First-principles data

LAK on r2SCAN geometries predicts that a Ga atom (bonded to 4 O; 3.25 Å from the defect) at an O vacancy holding two H (charge 0; as two H on metals; the missing O was bonded to 2 Ga and 1 Zn; nearest metals Ga at 1.7 Å, Zn at 2.6 Å, Ga at 2.6 Å, Ga at 3.1 Å and Ga at 3.1 Å) in amorphous indium gallium zinc oxide with an atomic ratio of In:Ga:Zn = 1:2:1 (remark: such values missed their lab check; a learned potential made the glass; includes a lasting rearrangement of the glass) has a quadrupole coupling C_Q of ⁷¹Ga of 10.8 MHz.
HSE06 on r2SCAN geometries predicts that a Ga atom (bonded to 4 O; 3.39 Å from the defect) at an O vacancy (charge +2; the missing O was bonded to 2 Ga and 1 Zn; nearest metals Ga at 1.9 Å, Ga at 2.1 Å, Zn at 2.5 Å, Ga at 3.4 Å and Ga at 3.5 Å) in amorphous ternary oxide containing gallium and zinc in a mole ratio of 2 to 1 (remark: such values missed their lab check; a learned potential made the glass) has a quadrupole coupling C_Q of ⁷¹Ga of 26.1 MHz.
HSE06 on r2SCAN geometries predicts that a Ga atom (bonded to 4 O; 3.00 Å from the defect) at interstitial H (charge +1; as a hydroxyl; nearest metals Ga at 2.3 Å, Ga at 2.4 Å, Ga at 2.7 Å, Ga at 2.7 Å and Ga at 3.0 Å) in amorphous form of Ga2O3 (remark: such values missed their lab check; a learned potential made the glass) has a quadrupole coupling C_Q of ⁷¹Ga of 15.0 MHz.
r2SCAN predicts that a Ga atom (bonded to 4 O; 3.98 Å from the defect) at interstitial H (charge -1; as a hydroxyl; nearest metals Ga at 2.3 Å, Ga at 2.5 Å, Ga at 2.6 Å, Zn at 2.7 Å and Ga at 2.9 Å) in amorphous ternary oxide containing gallium and zinc in a mole ratio of 5 to 1 (remark: such values missed their lab check; a learned potential made the glass; metals trap two of the electrons; the sign means little, as η is near 1) has a quadrupole coupling C_Q of ⁷¹Ga of 14.0 MHz and a field-gradient asymmetry η of 0.99.
r2SCAN gives a Ga atom (bonded to 4 O; 2.65 Å from the defect) at an O vacancy (charge +2; the missing O was bonded to 2 In, 1 Ga and 1 Zn; nearest metals In at 2.0 Å, Zn at 2.0 Å, In at 2.4 Å, Ga at 2.6 Å and Ga at 3.6 Å) in amorphous indium gallium zinc oxide with an atomic ratio of In:Ga:Zn = 2:3:1 (remark: such values missed their lab check; a learned potential made the glass) a quadrupole coupling C_Q of ⁷¹Ga of 12.9 MHz and a field-gradient asymmetry η of 0.23.
r2SCAN gives a Ga atom (bonded to 5 O at 1.89 to 1.97 Å) in amorphous indium gallium zinc oxide with an atomic ratio of In:Ga:Zn = 1:4:1 (defect-free, quenched sample 7) (remark: such values missed their lab check; a learned potential made the glass) a quadrupole coupling C_Q of ⁷¹Ga of -20.5 MHz and a field-gradient asymmetry η of 0.56.
HSE06 on r2SCAN geometries gives a Ga atom (bonded to 4 O; 3.94 Å from the defect) at an O vacancy holding two H (charge +2; as one H on metal and a hydroxyl; the missing O was bonded to 3 Ga; nearest metals Ga at 1.9 Å, Ga at 1.9 Å, Ga at 3.1 Å, Ga at 3.8 Å and Ga at 3.9 Å) in amorphous In-Ga oxide (In:Ga = 1:5) (remark: such values missed their lab check; a learned potential made the glass) a quadrupole coupling C_Q of ⁷¹Ga of -15.7 MHz.
HSE06 on r2SCAN geometries predicts that a Ga atom (bonded to 4 O at 1.82 to 1.95 Å) in amorphous In-Ga oxide (In:Ga = 1:1) (defect-free, quenched sample 5) (remark: such values missed their lab check; a learned potential made the glass) has a quadrupole coupling C_Q of ⁷¹Ga of 26.0 MHz.
LAK on r2SCAN geometries gives a Ga atom (bonded to 4 O; 3.51 Å from the defect) at interstitial H (charge -1; as H on metal; nearest metals Zn at 1.6 Å, Zn at 1.8 Å, Ga at 3.1 Å, Ga at 3.1 Å and Zn at 3.3 Å) in amorphous ternary oxide containing gallium and zinc in a mole ratio of 1 to 1 (remark: such values missed their lab check; a learned potential made the glass; usually not the lowest form at this charge) a quadrupole coupling C_Q of ⁷¹Ga of -17.4 MHz.
LAK on r2SCAN geometries gives a Ga atom (with a share of the trapped electrons; neighbours O at 1.88, 1.90 and 1.94 Å; nearest metal Zn at 2.53 Å; 1.61 Å from the defect) at an O vacancy (charge 0; the missing O was bonded to 1 Ga and 3 Zn; nearest metals Ga at 1.6 Å, Zn at 1.6 Å, Zn at 2.1 Å, Zn at 2.4 Å and Ga at 3.4 Å) in amorphous In-Ga-Zn oxide (In:Ga:Zn = 1:3:6) (remark: such values missed their lab check; a learned potential made the glass) a quadrupole coupling C_Q of ⁷¹Ga of -12.4 MHz and a field-gradient asymmetry η of 0.35.
r2SCAN gives a Ga atom (bonded to 4 O at 1.83 to 1.88 Å) in amorphous indium gallium zinc oxide with an atomic ratio of In:Ga:Zn = 3:2:1 (defect-free, quenched sample 5) (remark: such values missed their lab check; a learned potential made the glass) a quadrupole coupling C_Q of ⁷¹Ga of 12.6 MHz and a field-gradient asymmetry η of 0.50.
r2SCAN gives a Ga atom (neighbours O at 1.82, 1.83 and 1.85 Å; H at 1.71 Å; nearest metal Zn at 3.07 Å; 1.71 Å from the defect) at an O vacancy holding one H (charge +1; as H on metal; the missing O was bonded to 3 Ga; nearest metals Ga at 1.8 Å, Ga at 1.9 Å, Ga at 2.5 Å, Zn at 3.4 Å and Zn at 3.6 Å) in amorphous ternary oxide containing gallium and zinc in a mole ratio of 1 to 2 (remark: such values missed their lab check; a learned potential made the glass; includes a lasting rearrangement of the glass) a quadrupole coupling C_Q of ⁷¹Ga of 22.9 MHz and a field-gradient asymmetry η of 0.56.
LAK on r2SCAN geometries gives a Ga atom (neighbours O at 1.87, 1.91, 1.94 and 1.96 Å; H at 1.82 Å; nearest metal Zn at 3.11 Å; 1.82 Å from the defect) at interstitial H (charge -1; as H on metal; nearest metals Ga at 1.8 Å, In at 2.1 Å, Ga at 2.5 Å, Zn at 2.6 Å and Ga at 2.6 Å) in amorphous indium gallium zinc oxide with an atomic ratio of In:Ga:Zn = 1:3:2 (remark: such values missed their lab check; a learned potential made the glass; usually not the lowest form at this charge) a quadrupole coupling C_Q of ⁷¹Ga of 16.7 MHz and a field-gradient asymmetry η of 0.45.
HSE06 on r2SCAN geometries predicts that a Ga atom (bonded to 4 O; 3.03 Å from the defect) at interstitial H (charge -1; as a hydroxyl; nearest metals Ga at 2.3 Å, Ga at 2.4 Å, In at 2.6 Å, In at 2.8 Å and Ga at 3.0 Å) in amorphous ternary oxide containing indium and gallium in a mole ratio of 2 to 1 (remark: such values missed their lab check; a learned potential made the glass; it may ionize in a larger cell; metals trap two of the electrons, and in HSE06 such forms are almost never as stable as charge +1; includes a lasting rearrangement of the glass) has a quadrupole coupling C_Q of ⁷¹Ga of 24.3 MHz.
LAK on r2SCAN geometries gives a Ga atom (with a share of the trapped electrons; neighbours O at 1.85, 1.85 and 2.00 Å; nearest metal Ga at 2.43 Å; 1.7 Å from the defect) at an O vacancy (charge 0; the missing O was bonded to 1 In and 2 Ga; nearest metals Ga at 1.1 Å, Ga at 1.7 Å, In at 2.6 Å, In at 3.0 Å and Zn at 3.3 Å) in amorphous indium gallium zinc oxide with an atomic ratio of In:Ga:Zn = 2:1:1 (remark: such values missed their lab check; a learned potential made the glass) a quadrupole coupling C_Q of ⁷¹Ga of 26.7 MHz and a field-gradient asymmetry η of 0.24.
LAK on r2SCAN geometries gives a Ga atom (with a share of the trapped electrons; neighbours O at 1.84, 1.89 and 2.00 Å; nearest metal Ga at 2.47 Å; 1.57 Å from the defect) at an O vacancy (charge 0; the missing O was bonded to 2 Ga; nearest metals Ga at 1.6 Å, Ga at 1.7 Å, Ga at 2.6 Å, In at 3.3 Å and In at 3.5 Å) in amorphous ternary oxide containing indium and gallium in a mole ratio of 1 to 2 (remark: such values missed their lab check; a learned potential made the glass) a quadrupole coupling C_Q of ⁷¹Ga of 32.2 MHz and a field-gradient asymmetry η of 0.59.